First-principles data

Task: estimate the DFT-r2SCAN result for AlGa6Ag2 [P-6m2, hexagonal].
Answer: DOS at the Fermi level 0.36 per eV per atom